Task: estimate the rev-vdW-DF2 result for atomic H adsorbed on Ni/Si-terminated NiSi(111) precovered with 3.5 Cl per nm² (1.16 nm² cell) (remark: the layer rearranges into a higher form than its reference, and a lower one may exist).
Answer: q_ads (Bader) -0.61 e, work function change upon adsorption, ΔΦ -0.06 eV and highest harmonic vibrational frequency of the adsorbate 2035 1/cm

Q: What does ωB97X-D3(BJ) give for the activated complex through which WCl5 and SiH2I2 exchange ligands in the gas phase to form WCl4I and SiH2ClI (doublet path)?
A: The length of the W-Cl bond being cleaved is 2.51 Å, the MBO of the breaking W–Cl bond is 0.55, the length of the Si-I bond being cleaved is 2.74 Å, the MBO of the breaking Si–I bond is 0.63, the forming W–I bond length is 2.74 Å and the Mayer bond order of the forming W-I bond is 0.72.

Q: What does LDA give for polar orthorhombic HfO2 (space group 29) with cation-site Sr at 3.12% and compensating O vacancies on 1.56% of the O sublattice (clamped to the polar phase's (001) plane at +1% biaxial strain, in its own lowest orientation, one quasi-random Hf31SrO63 cell) (remark: not checked against measurements)?
A: The shortest pseudocubic lattice parameter is 4.957 Å, the intermediate edge length of the pseudocubic cell is 5.032 Å and the maximum pseudocubic lattice parameter is 5.245 Å.

Q: What does PBEsol (partly with r²SCAN force constants) + T-matrix and Boltzmann transport give for Li on Ga's site in ZnInGaO4 in R3m (ordered model, charge -2, no free-carrier scattering, 1e20 defects/cm³, averaged over directions) (remark: the same calculation in r2SCAN missed its lab check on dopants that give free carriers; the real, disordered material conducts heat much less well)?
A: The κ_lat at 300 K with the defects modeled as pure mass disorder is 22.5 W m-1 K-1.

Task: estimate the r²SCAN+rVV10 result for an m-ZrO2 (110) slab in vacuum (P21/c, 8 cation layers) (with 1 × (O added as a peroxide) on each face per 39 Å² cell) (remark: not checked against measurements).
Answer: CN_eff (cation layer 1 from the surface, two-face average) 5.6, CN_eff (cation layer 2 from the surface, two-face average) 6.9, CN_eff (cation layer 3 from the surface, two-face average) 6.6 and CN_eff (cation layer 4 from the surface, two-face average) 6.7

Q: What does r²SCAN+rVV10 give for a rutile TiO2 supercell (8 formula units) with 1 Ge substituting for Ti ((101) film clamped to the lattice of MoO2, space group P1) (remark: not checked against measurements)?
A: The total-energy difference (strained minus stress-free cell) is 125.0 meV per formula unit, the mean in-plane stress (positive for tension) is 11.6 GPa, the in-plane strain ε_a imposed through the basal lattice constant (tensile > 0) is 6.22 % and the c-parameter misfit strain imposed on the film plane (+ tensile, − compressive) is -5.57 %.

Q: What does rev-vdW-DF2//r²SCAN+rVV10 give for the etch step (*Si)2(*SiH)Si(OH) + H2O(g) → (*Si)(*SiH)Si(OH)2 + *SiH (H2O breaking the Si-Si back bond) on (100) silicon with a 2×1 dimer reconstruction and every dimer atom singly H-terminated (1.18 nm² cell) (remark: not checked against measurements)?
A: The reactant adsorption energy (negative if bound) is -0.47 eV, the E(product) − E(separated reactants) is -0.28 eV and the ΔE_rxn (separated reactants → product, best site found) is -0.32 eV.

Q: What does PW6B95-D3(BJ)//ωB97X-D3(BJ) give for the pre-reaction complex of the gas-phase ligand exchange SnCl4 + Al(C2H5)3 → Sn(C2H5)Cl3 + Al(C2H5)2Cl (singlet) (remark: not checked against measurements)?
A: The relative enthalpy at 298 K (vs. separated reactants) is -30.0 kJ mol⁻¹.

Q: What does rev-vdW-DF2 give for the reaction CH3CH(CH3)OH* → CH3C(CH3)OH* + H* on Mo(110) (remark: this method missed its lab check)?
A: The forward barrier E_a,fwd, referenced to the adsorbed reactant is 0.88 eV and the transition-state energy relative to the gas-phase reactant is -0.15 eV.

Q: What does ωB97M-V//ωB97X-D3(BJ) give for the gas-phase dissociative electron attachment e⁻ + Zr(NMe2)2(OH)2 → Zr(NMe2)2(OH) + OH⁻ (remark: not checked against measurements)?
A: The thermochemical threshold E_th(0 K) is 3.74 eV.

Task: estimate the r²SCAN+rVV10 result for the reaction NH3(g) → NH2* + H* (dissociative adsorption; NH2 goes to the Ga atom and H to the N atom) at two bonded surface atoms (bare Ga and bare N) on bare GaN(10-10) with an in-plane strain of −3.0% (1.24 nm² cell) (remark: not checked against measurements).
Answer: adsorption energy before reaction (negative if bound) -1.76 eV and energy of the product relative to the separated reactants -2.53 eV

Q: What does DD-RSH-CAM give for the point defect Cu_Si in zincblende GeSi in F-43m, no. 216 (remark: a lower state may be missing; this method missed its lab check on levels)?
A: The ZPL of the conduction-band-to-defect transition (initial charge state 0) is 0.64 eV, the Franck–Condon shift for electron capture at charge 0 is 0.14 eV, the average vibrational quantum for electron capture by a centre of charge 0 is 28 meV, the lower bound on the Huang–Rhys factor S for electron capture in charge state 0 is 5.0, the classical electron capture barrier for charge state 0 is 0.43 eV and the luminescence band maximum for radiative capture of an electron by the defect with charge 0 is 0.50 eV.